A Zn atom (bonded to 4 O; 2.87 Å from the defect) at interstitial H (charge -1; as H on metal; nearest metals Ga at 1.6 Å, In at 2.5 Å, In at 2.5 Å, Zn at 2.6 Å and Ga at 2.6 Å) in amorphous InGaZnO4 of low density (5.53 g/cm³) was studied in r²SCAN (remark: not checked against measurements; a learned potential made the glass; usually not the lowest form at this charge; without the cell's charged background, about 0.2 eV higher per unit of positive charge; with the core hole its sign may differ), where its initial-state zinc 1s core-electron binding energy minus its mean value in the film without defects equals 0.13 eV and its initial-state Zn 1s core-level binding energy shift relative to the same atom in the defect-free structure equals 0.10 eV.
A Zn atom (bonded to 4 O; 3.02 Å from the defect) at an O vacancy holding two H (charge 0; as two H on metals; the missing O was bonded to 1 In and 3 Zn; nearest metals Zn at 1.8 Å, In at 2.1 Å, Zn at 2.1 Å, Zn at 2.6 Å and Zn at 3.5 Å) in a-In–Ga–Zn–O with cation ratio In:Ga:Zn = 1:1:2 was studied in r²SCAN (remark: not checked against measurements; a learned potential made the glass; with the core hole its sign may differ), where its initial-state zinc 1s core-electron binding energy minus its mean value in the film without defects equals -0.24 eV and its initial-state Zn 1s core-level binding energy shift relative to the same atom in the defect-free structure equals -0.04 eV.
Within r²SCAN, a Zn atom (bonded to 4 O; to 5 O without the defect; 2.36 Å from the defect) at an O vacancy holding one H (charge +1; as H on metal; the missing O was bonded to 1 In and 3 Zn; nearest metals Zn at 1.8 Å, In at 2.1 Å, Zn at 2.4 Å, Zn at 2.4 Å and In at 3.6 Å) in a-In–Ga–Zn–O with cation ratio In:Ga:Zn = 5:1:6 (remark: not checked against measurements; a learned potential made the glass; without the cell's charged background, about 0.2 eV higher per unit of positive charge; with the core hole its sign may differ) is found to have an initial-state zinc 1s core-electron binding energy minus its mean value in the film without defects of 0.25 eV and an initial-state Zn 1s core-level binding energy shift relative to the same atom in the defect-free structure of 0.55 eV.
A Zn atom (bonded to 4 O; 2.78 Å from the defect) (the higher in shift of 2 such) at an O vacancy holding two H (charge 0; as two H on metals; the missing O was bonded to 1 In and 3 Zn; nearest metals Zn at 1.9 Å, Zn at 2.1 Å, In at 2.1 Å, Zn at 2.8 Å and Zn at 3.3 Å) in amorphous In-Ga-Zn oxide (In:Ga:Zn = 3:1:1) was studied in r²SCAN (remark: not checked against measurements; a learned potential made the glass; with the core hole its sign may differ), where its initial-state zinc 1s core-electron binding energy minus its mean value in the film without defects equals 0.27 eV and its initial-state Zn 1s core-level binding energy shift relative to the same atom in the defect-free structure equals 0.13 eV.
A Zn atom (bonded to 4 O; 2.55 Å from the defect) at an O vacancy holding two H (charge +2; as one H on metal and a hydroxyl; the missing O was bonded to 1 Ga and 2 Zn; nearest metals Ga at 1.8 Å, Zn at 1.9 Å, Zn at 2.9 Å, Ga at 3.3 Å and Zn at 3.4 Å) in a-In–Ga–Zn–O with cation ratio In:Ga:Zn = 1:1:4 was studied in r²SCAN (remark: not checked against measurements; a learned potential made the glass; without the cell's charged background, about 0.2 eV higher per unit of positive charge; with the core hole its sign may differ), where its initial-state zinc 1s core-electron binding energy minus its mean value in the film without defects equals -0.20 eV and its initial-state Zn 1s core-level binding energy shift relative to the same atom in the defect-free structure equals 0.21 eV.
Within r²SCAN, a Zn atom (bonded to 4 O; 3.23 Å from the defect) at an O vacancy (charge 0; the missing O was bonded to 2 In and 2 Zn; nearest metals In at 1.7 Å, Zn at 2.3 Å, In at 2.5 Å, Zn at 2.6 Å and Zn at 3.1 Å) in amorphous In-Zn oxide (In:Zn = 1:3) (remark: not checked against measurements; a learned potential made the glass; it may ionize in a larger cell; includes a lasting rearrangement of the glass; with the core hole its sign may differ) is found to have an initial-state zinc 1s core-electron binding energy minus its mean value in the film without defects of 0.62 eV and an initial-state Zn 1s core-level binding energy shift relative to the same atom in the defect-free structure of 0.04 eV.
Within r²SCAN, a Zn atom (bonded to 4 O; 3.61 Å from the defect) at an O vacancy (charge +2; the missing O was bonded to 3 In and 1 Zn; nearest metals In at 2.4 Å, Zn at 2.5 Å, In at 2.6 Å, In at 2.6 Å and In at 3.4 Å) in a-In–Ga–Zn–O with cation ratio In:Ga:Zn = 2:1:1 (remark: not checked against measurements; a learned potential made the glass; without the cell's charged background, about 0.2 eV higher per unit of positive charge; with the core hole its sign may differ) is found to have an initial-state zinc 1s core-electron binding energy minus its mean value in the film without defects of 0.19 eV and an initial-state Zn 1s core-level binding energy shift relative to the same atom in the defect-free structure of 0.03 eV.
A Zn atom (bonded to 4 O; 3.53 Å from the defect) at an O vacancy (charge +2; the missing O was bonded to 1 Ga and 2 Zn; nearest metals Ga at 1.8 Å, Zn at 2.6 Å, Zn at 3.0 Å, Zn at 3.3 Å and Zn at 3.5 Å) in amorphous In-Ga-Zn oxide (In:Ga:Zn = 1:3:6) was studied in r²SCAN (remark: not checked against measurements; a learned potential made the glass; includes a lasting rearrangement of the glass; without the cell's charged background, about 0.2 eV higher per unit of positive charge; with the core hole its sign may differ), where its initial-state zinc 1s core-electron binding energy minus its mean value in the film without defects equals -0.49 eV and its initial-state Zn 1s core-level binding energy shift relative to the same atom in the defect-free structure equals -0.21 eV.
A Zn atom (bonded to 5 O; to 4 O without the defect; 2.51 Å from the defect) at interstitial H (charge +1; as a hydroxyl; nearest metals Zn at 2.5 Å, Zn at 2.5 Å, Zn at 2.5 Å, In at 2.6 Å and In at 2.7 Å) in amorphous In-Ga-Zn oxide (In:Ga:Zn = 2:1:2) was studied in r²SCAN (remark: not checked against measurements; a learned potential made the glass; the structure isn't a minimum in HSE06; without the cell's charged background, about 0.2 eV higher per unit of positive charge; with the core hole its sign may differ), where its initial-state zinc 1s core-electron binding energy minus its mean value in the film without defects equals 0.12 eV and its initial-state Zn 1s core-level binding energy shift relative to the same atom in the defect-free structure equals -0.01 eV.
A Zn atom (bonded to 4 O; to 5 O without the defect; 2.76 Å from the defect) at an O vacancy holding one H (charge +1; as H on metal; the missing O was bonded to 4 Zn; nearest metals Zn at 1.7 Å, Zn at 2.1 Å, Zn at 2.8 Å, Zn at 3.2 Å and Zn at 3.6 Å) in amorphous Ga-Zn oxide (Ga:Zn = 1:5) was studied in r²SCAN (remark: not checked against measurements; a learned potential made the glass; includes a lasting rearrangement of the glass; without the cell's charged background, about 0.2 eV higher per unit of positive charge; with the core hole its sign may differ), where its initial-state zinc 1s core-electron binding energy minus its mean value in the film without defects equals 0.05 eV and its initial-state Zn 1s core-level binding energy shift relative to the same atom in the defect-free structure equals 0.24 eV.
Within r²SCAN, a Zn atom (bonded to 5 O; 3.37 Å from the defect) at an O vacancy (charge 0; the missing O was bonded to 1 In, 1 Ga and 2 Zn; nearest metals Ga at 1.4 Å, Zn at 1.4 Å, In at 2.5 Å, Zn at 2.7 Å and Zn at 3.4 Å) in a-In–Ga–Zn–O with cation ratio In:Ga:Zn = 1:3:2 (remark: not checked against measurements; a learned potential made the glass; with the core hole its sign may differ) is found to have an initial-state zinc 1s core-electron binding energy minus its mean value in the film without defects of 0.06 eV and an initial-state Zn 1s core-level binding energy shift relative to the same atom in the defect-free structure of 0.22 eV.